aluminum titanium vanadium nitride (AlTi2V2N3) in P6_3/mmc, no. 194
functional: r²SCAN
K0: 211 GPa

Sc5O5N in Cm
functional: r²SCAN
K0: 166 GPa

lisiguangite (BiCuPtS3)
functional: r²SCAN
K0: 72 GPa

radium phosphide (RaP8) in P-1, no. 2
functional: r²SCAN
K0: 41 GPa

calcium palladium oxide (Ca4PdO6) in R-3c, no. 167
functional: r2SCAN+rVV10
K0: 124 GPa

Ba2Cu6P5 in I4/mmm
functional: r2SCAN+rVV10
K0: 82 GPa

intermetallic ScNi5 in P6/mmm, no. 191
functional: r²SCAN
K0: 178 GPa

Ac3Cu2Si4 in C2/m
functional: r²SCAN
K0: 83 GPa